Formula  Theory  Remark  Result
pseudomorphic Rh on monolayer MoS2  rev-vdW-DF2  the same calculation in r2SCAN+rVV10 missed its lab check on wetting  formation energy per atom of monolayer 1 relative to the unstrained bulk metal (negative = wetting) 1.79 eV; formation energy per atom of monolayer 2 relative to the unstrained bulk metal 0.92 eV; formation energy per atom of monolayer 3 relative to the unstrained bulk metal 0.50 eV; formation energy of the first monolayer per unit area, from the bulk metal and the bare substrate 3.29 J/m^2; binding energy per atom of the first monolayer relative to free atoms (positive = bound) 4.32 eV
pseudomorphic Rh film on Fe(100)  GGA-PBEsol  the same calculation in r2SCAN+rVV10 missed its lab check on wetting  formation energy per atom of monolayer 1 relative to the unstrained bulk metal (negative = wetting) -0.29 eV; formation energy per atom of monolayer 2 relative to the unstrained bulk metal 0.35 eV; formation energy per atom of monolayer 3 relative to the unstrained bulk metal -0.03 eV; formation energy of the first monolayer per unit area, from the bulk metal and the bare substrate -0.59 J/m^2; binding energy per atom of the first monolayer relative to free atoms (positive = bound) 6.96 eV; E_buried − E_overlayer per film atom, for the first monolayer under the top substrate layer 0.32 eV
pseudomorphic Os film on Ag(100)  RPBE  the same calculation in r2SCAN+rVV10 missed its lab check on wetting  formation energy per atom of monolayer 1 relative to the unstrained bulk metal (negative = wetting) 3.16 eV; formation energy per atom of monolayer 2 relative to the unstrained bulk metal -0.76 eV; formation energy per atom of monolayer 3 relative to the unstrained bulk metal 1.20 eV; formation energy of the first monolayer per unit area, from the bulk metal and the bare substrate 5.72 J/m^2; binding energy per atom of the first monolayer relative to free atoms (positive = bound) 4.43 eV; E_buried − E_overlayer per film atom, for the first monolayer under the top substrate layer -0.80 eV
pseudomorphic Ir film on Fe(100)  RPBE  the same calculation in r2SCAN+rVV10 missed its lab check on wetting  formation energy per atom of monolayer 1 relative to the unstrained bulk metal (negative = wetting) -0.04 eV; formation energy per atom of monolayer 2 relative to the unstrained bulk metal 0.39 eV; formation energy per atom of monolayer 3 relative to the unstrained bulk metal -0.04 eV; formation energy of the first monolayer per unit area, from the bulk metal and the bare substrate -0.07 J/m^2; binding energy per atom of the first monolayer relative to free atoms (positive = bound) 6.57 eV; E_buried − E_overlayer per film atom, for the first monolayer under the top substrate layer -0.04 eV
coherent epitaxial Cu layer on an fcc Co(100) substrate  rev-vdW-DF2  the same calculation in r2SCAN+rVV10 missed its lab check on wetting  formation energy per atom of monolayer 1 relative to the unstrained bulk metal (negative = wetting) -0.23 eV; formation energy per atom of monolayer 2 relative to the unstrained bulk metal 0.00 eV; formation energy per atom of monolayer 3 relative to the unstrained bulk metal 0.00 eV; formation energy of the first monolayer per unit area, from the bulk metal and the bare substrate -0.61 J/m^2; binding energy per atom of the first monolayer relative to free atoms (positive = bound) 3.83 eV; E_buried − E_overlayer per film atom, for the first monolayer under the top substrate layer 0.60 eV
pseudomorphic Pt film on Ag(111)  r2SCAN+rVV10  this method missed its lab check on wetting  formation energy per atom of monolayer 1 relative to the unstrained bulk metal (negative = wetting) 0.26 eV; formation energy per atom of monolayer 2 relative to the unstrained bulk metal 0.36 eV; formation energy per atom of monolayer 3 relative to the unstrained bulk metal 0.00 eV; formation energy of the first monolayer per unit area, from the bulk metal and the bare substrate 0.57 J/m^2; binding energy per atom of the first monolayer relative to free atoms (positive = bound) 5.85 eV; E_buried − E_overlayer per film atom, for the first monolayer under the top substrate layer -0.30 eV
pseudomorphic Ti film on Pd(100)  r2SCAN+rVV10  this method missed its lab check on wetting; the slab's magnetism may be an artefact  formation energy per atom of monolayer 1 relative to the unstrained bulk metal (negative = wetting) -0.54 eV; formation energy per atom of monolayer 2 relative to the unstrained bulk metal -0.27 eV; formation energy per atom of monolayer 3 relative to the unstrained bulk metal 0.11 eV; formation energy of the first monolayer per unit area, from the bulk metal and the bare substrate -1.14 J/m^2; binding energy per atom of the first monolayer relative to free atoms (positive = bound) 5.41 eV; E_buried − E_overlayer per film atom, for the first monolayer under the top substrate layer -1.31 eV
pseudomorphic Mo on Ta(110)  RPBE  the same calculation in r2SCAN+rVV10 missed its lab check on wetting  formation energy per atom of monolayer 1 relative to the unstrained bulk metal (negative = wetting) 0.06 eV; formation energy per atom of monolayer 2 relative to the unstrained bulk metal 0.08 eV; formation energy per atom of monolayer 3 relative to the unstrained bulk metal 0.09 eV; formation energy of the first monolayer per unit area, from the bulk metal and the bare substrate 0.12 J/m^2; binding energy per atom of the first monolayer relative to free atoms (positive = bound) 5.59 eV; E_buried − E_overlayer per film atom, for the first monolayer under the top substrate layer -0.16 eV
pseudomorphic Os film on Ti(0001)  RPBE  the same calculation in r2SCAN+rVV10 missed its lab check on wetting; the slab's magnetism may be an artefact; includes a change of the substrate itself  formation energy per atom of monolayer 1 relative to the unstrained bulk metal (negative = wetting) -0.07 eV; formation energy per atom of monolayer 2 relative to the unstrained bulk metal 0.98 eV; formation energy of the first monolayer per unit area, from the bulk metal and the bare substrate -0.15 J/m^2; binding energy per atom of the first monolayer relative to free atoms (positive = bound) 7.66 eV; E_buried − E_overlayer per film atom, for the first monolayer under the top substrate layer -0.27 eV
pseudomorphic Cu film on Au(110)  rev-vdW-DF2  the same calculation in r2SCAN+rVV10 missed its lab check on wetting; a form with a torn or sheared substrate is lower  formation energy per atom of monolayer 1 relative to the unstrained bulk metal (negative = wetting) 0.11 eV; formation energy of the first monolayer per unit area, from the bulk metal and the bare substrate 0.14 J/m^2; binding energy per atom of the first monolayer relative to free atoms (positive = bound) 3.49 eV; E_buried − E_overlayer per film atom, for the first monolayer under the top substrate layer -0.02 eV
pseudomorphic Zn on Ag(100)  rev-vdW-DF2  the same calculation in r2SCAN+rVV10 missed its lab check on wetting  formation energy per atom of monolayer 1 relative to the unstrained bulk metal (negative = wetting) -0.03 eV; formation energy per atom of monolayer 2 relative to the unstrained bulk metal -0.02 eV; formation energy per atom of monolayer 3 relative to the unstrained bulk metal 0.03 eV; formation energy of the first monolayer per unit area, from the bulk metal and the bare substrate -0.05 J/m^2; binding energy per atom of the first monolayer relative to free atoms (positive = bound) 1.13 eV; E_buried − E_overlayer per film atom, for the first monolayer under the top substrate layer -0.12 eV
pseudomorphic Re on V(110)  r2SCAN+rVV10  this method missed its lab check on wetting; the program warned about an electronic state; the slab's magnetism may be an artefact  formation energy per atom of monolayer 1 relative to the unstrained bulk metal (negative = wetting) -0.29 eV; formation energy of the first monolayer per unit area, from the bulk metal and the bare substrate -0.75 J/m^2; binding energy per atom of the first monolayer relative to free atoms (positive = bound) 8.25 eV